Computed values

When a shorted capacitor of polar (Pca21) Hf0.5Zr0.5O2 (001) between Ti-ended TiN(111) electrodes (8 cation planes thick, ordered alloy, rock-salt TiN strained to fit the film, abrupt single-domain model, polarization counted from cubic fluorite, with W in place of the metal of the electrode's first plane at its top interface, polarized away from the top interface) is calculated with PBEsol on r2SCAN+rVV10 geometries (remark: not checked against measurements; the film became distorted at an interface), the through-thickness electric field in the film (positive along P, negative against it) is -4.7 MV/cm.

We ran HSE06 on N on the O site paired with P on the Si site ($\mathrm{N_{O}}$–$\mathrm{P_{Si}}$) in O4 Si1 Zr1 in I4$_{1}$/amd (charge +1, spin 1/2, about Cs symmetry, nucleus: P with 3 O at 1.54 Å and 1 N at 1.63 Å, part of the defect, 1.63 Å from the atom with the most spin) and found that its integrated spin magnetization in the atom's Voronoi volume is 0.014 electrons, its local s-channel spin population (PAW-sphere projection) is -0.004 electrons, its integrated p spin density inside the atomic PAW sphere is -0.009 electrons and its d-orbital spin population in the atom's PAW sphere is 0.015 electrons.

When a free-standing brookite TiO$_{2}$(210) slab with 4 cation layers (Miller indices referred to a 9.2 × 5.4 × 5.1 Å cell, 4 HF adsorbed per 73 Å² surface cell on each side) is calculated with r2SCAN+rVV10 (remark: the same calculation in HSE06 missed its lab check; sensitive to the arrangement of H; the k-mesh can miss a band edge), the ionization energy from the bulk VBM averaged over both surfaces is 7.75 eV.

We ran r2SCAN with HSE06 band edges on a Fe interstitial ($\mathrm{Fe_{i}}$) in ordered In$_{0.25}$Al$_{0.75}$P in P$\bar{4}$3m (alloy with an ordered atomic arrangement) (remark: a lower state may be missing; less sure for a partly filled d or f shell; the host's gap may be too narrow) and found that its (2+/+) charge transition level above the VBM is 0.75 eV, its (2+/+) charge transition level below the CBM is 1.65 eV, its (+/0) charge transition level above the VBM is 1.65 eV and its (+/0) charge transition level below the CBM is 0.75 eV.

When substitutional rhenium on an ruthenium site in a-Ru$_{37}$Ta$_{37}$N$_{26}$ (averaged over sites) is calculated with RPBE on r2SCAN geometries (remark: not checked against measurements; a learned potential made the glass; only 2 sites gave a value; sites were chosen for an easy hop of the host's atom), the vacancy exchange barrier with a neighboring Ru vacancy is 1.39 eV.

When Li+Si co-substituted rocksalt AlN (cation-site fractions: 4.17% Li, 8.33% Si) (zero pressure, one Al$_{42}$Si$_{4}$Li$_{2}$N$_{48}$ SQS) is calculated with r2SCAN (remark: not checked against measurements), the a is 4.031 Å.

We ran DD-r2SCAN on Se on the As site paired with a vacant As site ($\mathrm{Se_{As}}$–$\mathrm{Va_{As}}$) in GaAs (gallium arsenide) (μ$_{tot}$(q = -1) = 1 μB, μ$_{tot}$(q = -2) = 0 μB, q = -1 in a metastable atomic configuration) (remark: one charge is never the lowest (negative U); the same atoms are lower as another defect; it has rearranged away from the named sites; from an extrapolated curve; such barriers missed their lab check, and real ones can be far lower) and found that its classical hole capture barrier at charge -2 from the configuration coordinate diagram is 0.93 eV.

We ran r2SCAN ΔSCF on r2SCAN+rVV10 geometries on a surface Al atom (bonded to 3 N, and to O of the adsorbate; 1.8 Å below the adsorbate-free surface's top heavy atom; Al-N 1.86 to 1.88 Å, Al-adsorbate O 1.93 Å) beside intact adsorbed acetylacetone (enol) on F/AlN(0001) at θ = 0.75 F per surface Al (1.00 nm⁻² coverage) (remark: its lab check passed, but had no case like this; the slab has an unscreened polarization field; a bond of the surface opens) and found that its final-state contribution to the Al 2p3/2 core-level shift relative to the substrate peak is 0.20 eV.

We ran r2SCAN on C trapped at a vacancy of Ti in CoTi in Pm-3m (C next to 2 Co and 4 Ti, one Co atom moved from its own site to a site of Ti) (remark: run without spin, though r2SCAN and PBEsol would make the crystal ferromagnetic) and found that its C Bader charge is -1.65 e and its carbon atomic volume V from Bader partitioning is 10.3 Å^3.

We ran B3LYP-D4/C-PCM on the first transition state in the aqueous cleavage of the Si-C bond of Si(OH)F2-CH3 (a cluster model of a low-k organosilicate) by OH⁻ with N(CH3)4⁺ (3 further explicit waters, etchant at 1 mol/L, its parts already together, associative path; at this point: Si-O forms and 2 H transfers) and found that its Si–C distance to the leaving group is 1.855 Å, its magnitude of the imaginary vibrational frequency is 124 cm^-1, its forming Si–O bond distance is 2.182 Å and its forming bond–leaving group bond angle is 85 °.

We ran HSE06 ΔSCF on a Hf atom (bonded to 7 O at 2.03 to 2.22 Å; 2.1 Å from the defect's centre; 6.1 Å into the amorphous HfO2 from the other interface) at an O vacancy (charge +2; 4.4 Å into the amorphous HfO2 from the interface) in a stack of HfO$_{2}$ on In$_{3}$GaZn$_{2}$O$_{8}$ (both amorphous) (remark: atoms' shifts narrowly missed their lab check; one small model of the interface; includes a wider rearrangement of the stack; atoms move off their sites; the defect has rebonded away from its first site; the frozen core made Hf's shifts 21% too large in test molecules) and found that its defect-induced shift in the Hf 4f binding energy of the same atom is 0.40 eV.

When In-site Al with added F close to the a-HfO$_{2}$/a-In$_{2}$O$_{3}$ interface (0.3 Å into the a-In$_{2}$O$_{3}$ from interface 1) is calculated with HISS (remark: one site in one model; shallow levels aren't counted; the passivant doesn't stay bonded at the defect; includes a wider rearrangement of the stack; its depth differs with its charge), the stable charge state at the a-In$_{2}$O$_{3}$ VBM is 1 e and the q at E$_{F}$ = E$_{CBM}$ of amorphous In$_{2}$O$_{3}$ is -1 e.

When a V_O–2H complex near the HfSiO$_{4}$/Si(001) interface (0.4 Å into amorphous HfSiO$_{4}$ from interface 1, the upper Si(001) face against HfSiO$_{4}$) is calculated with r2SCAN (remark: one site in one model; shallow levels aren't counted; the passivant doesn't stay bonded at the defect; its depth differs with its charge), the ground-state charge state in the p-type limit (E$_{F}$ at the Si VBM) is 2 e and the charge state of lowest formation energy at the Si conduction band minimum is 0.00 e.

When an O atom (bonded to 4 Zn; 3.93 Å from the defect) at an O vacancy (charge +2; the missing O was bonded to 1 Ga and 3 Zn; nearest metals Zn at 2.3 Å, Zn at 2.8 Å, Zn at 3.3 Å, Zn at 3.3 Å and Zn at 3.6 Å) in amorphous gallium-zinc oxide (1:2 Ga:Zn) is calculated with r2SCAN (remark: not checked against measurements; a learned potential made the glass; includes a lasting rearrangement of the glass; without the cell's charged background, about 0.2 eV higher per unit of positive charge; with the core hole its sign may differ), the O 1s XPS binding energy shift (initial-state approximation) referenced to the mean of all O sites in the defect-free film is -0.48 eV and the initial-state contribution to the O 1s binding energy shift, referenced to the same atom with no defect present is -0.01 eV.

We ran B3LYP-D4/C-PCM on the transition state in the aqueous oxidation of the Si-H bond of Si(SiH3)3-H (a cluster model of silicon) by peracetic acid (3 further explicit waters, etchant at 1 mol/L, one-step oxidation; at this point: Si-O forms, H-O forms, Si-H breaks, O-O breaks and H transfer) and found that its Si–H distance to the leaving group is 1.558 Å, its magnitude of the imaginary vibrational frequency is 583 cm^-1, its forming Si–O bond distance is 1.834 Å and its forming bond–leaving group bond angle is 62 °.

When the aqueous cleavage of the Sc-O bond of Sc(OH)2(H2O)-OSc(OH)2(H2O) (a cluster model of Sc2O3) by H2O2 (keeping its O-O bond) (3 further explicit waters, etchant at 1 mol/L, a path on which the metal first binds the new group) is calculated with ωB97M-V/SMD//B3LYP-D4 (remark: this method missed its lab check; the metal has fewer neighbors than in many solids, so may react far more easily than its film; the metal may hold too few waters; ωB97M-V's barriers on metals are below measured ones; forms with a further bridge, which can be much lower, were left out), the Gibbs free energy barrier at 25 °C (largest rise from the reactants or any preceding minimum, including off-path minima) is 49.5 kJ mol⁻¹ and the log10 of the reaction rate per bond in 1/s from the Eyring equation at 25 °C with 1 M etchant is 4.1.

We ran r2SCAN on HSE06 geometries on Al on Hf's site next to Ga on Hf's site in HfZrO4 in Pc (polar orthorhombic phase, Hf and Zr in alternate (001) planes, charge -1, spin 1/2, about C1 symmetry, nucleus: Al with 6 O at 1.85 to 2.04 Å, part of the defect, 1.85 Å from the atom with the most spin) (remark: this charge is never the stable one; the isotropic part lacks core polarization) and found that its ²⁷Al Fermi contact coupling A$_{iso}$ is -28.4 MHz and its ²⁷Al dipolar hyperfine coupling b (A$_{∥}$ = a$_{iso}$ + 2b) is 1.14 MHz.

When Cl on S's site next to Na on Zn's site in zinc-blende ZnS in F-43m (charge 0, atom: Cl with 3 Zn at 2.50 Å and 1 Na at 2.55 Å, part of the defect) is calculated with HSE06 ΔSCF on r2SCAN geometries (remark: such values missed their lab check, which had only other elements), the Cl 2p binding energy minus that of chlorine substituting for sulfur in charge state +1 is -0.41 eV.

We ran r2SCAN on an In atom (bonded to 4 O; to 5 O without the defect; 3.87 Å from the defect) at an O vacancy (charge +2; the missing O was bonded to 1 In and 2 Ga; nearest metals Ga at 2.1 Å, In at 2.3 Å, Ga at 2.4 Å, Ga at 3.0 Å and In at 3.5 Å) in amorphous In-Ga oxide (In:Ga = 1:1) (remark: not checked against measurements; a learned potential made the glass; without the cell's charged background, about 0.2 eV higher per unit of positive charge; with the core hole its sign may differ) and found that its In 1s XPS binding energy shift (initial-state approximation) referenced to the mean of all In sites in the defect-free film is 0.23 eV and its initial-state contribution to the In 1s binding energy shift, referenced to the same atom with no defect present is 0.07 eV.

We ran PBEsol on polar orthorhombic (Pca21) ZrO2 with Lu on 6.25% of the cation sites and compensating vacancies on 1.56% of the O sites ((001) film at +2% biaxial strain, one quasi-random Zr30Lu2O63 cell, uniform polarization reversal through the tetragonal structure) (remark: not checked against measurements; the tetragonal structure is no minimum here, so the path may pass by others) and found that its energy offset of the reversed-polarization state from the starting state, without dopant migration is 7.3 meV per formula unit and its P$_{s}$ along c (ΔP/2) is 42.8 μC cm⁻².

When a substitutional S atom paired with a substitutional Si atom ($\mathrm{S_{C}}$–$\mathrm{Si_{C}}$) in diamond (C) (charge -1, spin 1/2, about Cs symmetry, nucleus: C with 4 C at 1.51 to 1.55 Å, 5.3 Å from the atom with the most spin, mean of 2 alike) is calculated with r2SCAN on HSE06 geometries, the integrated spin magnetization in the atom's Voronoi volume is 0.012 electrons.

We ran PBEsol on r2SCAN geometries on substitutional rhenium on an palladium site in a-Pd$_{80}$Si$_{20}$ (averaged over sites) (remark: not checked against measurements; a learned potential made the glass; some hops differ from the host atom's; only 1 site gave a value; sites were chosen for an easy hop of the host's atom) and found that its attractive interaction energy with a neighbouring Pd vacancy (negative if repulsive) is -0.25 eV.

We ran r2SCAN ΔSCF on the O atom (of those within 4 Å) whose 1s level changes most at interstitial H (charge -1) in amorphous In-Ga-Zn oxide (In:Ga:Zn = 3:1:2) (remark: not checked against measurements; a learned potential made the glass; without the cell's charged background, about 0.2 eV higher per unit of positive charge; some sites aren't minima in HSE06; some sites include a lasting rearrangement of the glass; most sites probably have a lower form) and found that its mean shift in O 1s core-electron binding energy (ΔCEBE) across 28 sites, measured from the oxygen average in the defect-free film is -0.23 eV, its lowest O 1s core-level shift among 28 sites, relative to the mean O 1s binding energy of the defect-free film is -0.82 eV and its highest O 1s core-level shift among 28 sites, relative to the mean O 1s binding energy of the defect-free film is 0.31 eV.

When a free-standing [110] NW (diameter 0.57 nm) of intermetallic AuAl$_{2}$ in Fm$\bar{3}$m (6-atom Al$_{4}$Au$_{2}$ repeat unit) is calculated with PBEsol on rescaled r2SCAN geometries (remark: partly reconstructed from the ideal cut; run without spin, though it may be magnetic), the Fermi-level DOS per atom is 0.364 states/(eV atom).

When Au on the Zn site ($\mathrm{Au_{Zn}}$) in ZnO (zinc oxide) (spin magnetic moments of 0 and 1 μB in charge states +1 and 0, respectively) is calculated with HSE06, the (+/0) charge transition level above the VBM is 1.01 eV and the (+/0) charge transition level below the CBM is 1.53 eV.

We ran LAK on r2SCAN geometries on an In atom (bonded to 6 O at 2.15 to 2.25 Å) in amorphous indium gallium zinc oxide with an atomic ratio of In:Ga:Zn = 4:1:1 (defect-free, melt-quenched sample 7) (remark: such values missed their lab check, which had only other elements; a learned potential made the glass) and found that its indium-115 quadrupolar coupling C_Q is 165 MHz.

We ran B3LYP-D4/C-PCM on the second transition state in the aqueous cleavage of the Si-N bond of Si(OH)-NH at a corner of the cage Si4(NH)6, whose other corners bear H (a cluster model of silicon nitride) by F⁻ (3 further explicit waters, etchant at 1 mol/L, associative path; at this point: Si-N breaks and 2 H transfers) and found that its Si–N distance to the leaving group is 1.975 Å and its magnitude of the imaginary vibrational frequency is 1042 cm^-1.

When gas-phase ligand exchange between GaH$_{2}$(CH$_{3}$) and SiH$_{4}$ to form GaH$_{3}$ and SiH$_{3}$CH$_{3}$ is calculated with transition-state theory with Eckart tunneling on r2SCAN-D4//ωB97X-D3(BJ) (remark: not checked against measurements), the log₁₀[k$_{∞}$(100 °C)/(cm³ molec⁻¹ s⁻¹)] is -27.5, the log₁₀[k$_{∞}$(200 °C)/(cm³ molec⁻¹ s⁻¹)] is -24.5, the log₁₀[k$_{∞}$(300 °C)/(cm³ molec⁻¹ s⁻¹)] is -22.5 and the log₁₀[k$_{∞}$(400 °C)/(cm³ molec⁻¹ s⁻¹)] is -21.0.

When Nb on the Hf site paired with a vacant O site ($\mathrm{Nb_{Hf}}$–$\mathrm{Va_{O}}$) in monoclinic HfO$_{2}$ in P2$_{1}$/c (charge state -3, S = 1, O site with 3 Hf neighbors at 2.08 Å on average, approximate C1 symmetry) is calculated with HSE06 (remark: the ground state is unsure), the total spin population on the Hf atoms is 0.18 electrons, the total spin population on the Nb atoms is 1.51 electrons and the total spin population on the O atoms is 0.31 electrons.

We ran ωB97M-V/C-PCM//B3LYP-D4 on the aqueous WO$_{2}$(OH)-OWO$_{2}$OH + HF$_{2}$⁻ reaction (W–O cleavage, WO$_{3}$ cluster model) (1 explicit waters added, 1 mol/L etchant, incoming group attaches to the metal first) (remark: this method missed its lab check; the metal has fewer neighbors than in many solids, so may react far more easily than its film; the metal may hold too few waters; with so few waters the barrier may be far off; ωB97M-V's barriers on metals are below measured ones; forms with a further bridge, which can be much lower, were left out) and found that its Gibbs free energy barrier at 25 °C (largest rise from the reactants or any preceding minimum) is 44.1 kJ mol⁻¹ and its log10 of the reaction rate per bond in 1/s from the Eyring equation at 25 °C with 1 M etchant is 5.1.

When the first intermediate in the aqueous cleavage of the Ge-Ge bond of Ge(GeH3)(OH)2-GeH3 (a cluster model of germanium) by HF (4 further explicit waters, etchant at 1 mol/L, associative path; at this point: adduct) is calculated with ωB97M-V/SMD//B3LYP-D4, the Wiberg bond index of the Ge–Ge bond to the leaving group is 0.93, the central Ge atomic charge (IAO) is 0.94 e, the leaving Ge atom charge (IAO) is 0.25 e and the new-bond Ge–F Wiberg index is 0.29.

When RuSi (ruthenium silicide) in Pm$\bar{3}$m (under uniaxial compression along [111], all other stress components relaxed) is calculated with r2SCAN (remark: past the first instability in r2SCAN), the lateral strain in the [1$\bar{1}$0] direction at 12% axial compression is 4.4 %, the lateral strain in the [1$\bar{1}$0] direction at 14% axial compression is 5.1 %, the lateral strain in the [1$\bar{1}$0] direction at 16% axial compression is 5.8 %, the lateral strain in the [1$\bar{1}$0] direction at 18% axial compression is 6.5 %, the lateral strain in the [1$\bar{1}$0] direction at 20% axial compression is 7.3 % and the lateral strain in the [1$\bar{1}$0] direction at 22% axial compression is 8.1 %.